Computed values

Li8GeO6 in P63cm, +1% uniaxial strain along [1-100] by rigid-ion Morse (force field) → strain energy 0.299 meV per atom, σ (uniaxial, tension positive) 0.971 GPa